Calculated properties

When BaAgAuSb2 in I-4m2 is calculated with r2SCAN+rVV10, the field gradient Vzz (Ba) is -0.37 ×10²¹ V/m².

We ran r2SCAN on CaAu3Ga in Pa-3 and found that its quadrupole coupling size (Au) is 256 MHz and its highest NQR line (Au) is 133 MHz.

When BaRh(PO4)2 in C2/m is calculated with r2SCAN, the spin wave stiffness is 128 meV Å² and the exchange stiffness is 0.32 pJ/m.

We ran r2SCAN with HSE06 band edges on Ti substituting for Al in Al4SiO8 in C2/m (Wyckoff 4i, x = 0.24, y = 0, z = 0.64, growth conditions giving the defect its lowest formation energy) and found that its formation energy with Fermi level at valence band top (charge 0) is 0.74 eV.

We ran r2SCAN on La4Ti3O12 in R-3 and found that its thermal pressure at 300 K (a) is 4.5 MPa/K, its thermal pressure at 300 K (b) is 4.5 MPa/K and its thermal pressure at 300 K (c) is 5.6 MPa/K.

We ran r2SCAN on NaHg2F5 in Cmcm and found that its quadrupole coupling size (Hg) is 90.8 MHz and its highest NQR line (Hg) is 47.9 MHz.

When Ti substituting for Nb in BaNb2O6 in Pbam (at the chemical potential limit most favorable to the defect) is calculated with r2SCAN with HSE06 band edges, the formation energy with Fermi level at valence band top (charge 0) is 1.68 eV and the formation energy with Fermi level at valence band top (charge -1) is 2.48 eV.

When Ga(010) on NaF(001) (rock salt structure) is calculated with r2SCAN+rVV10 with HSE06 band edges, the electron barrier is 3.73 eV.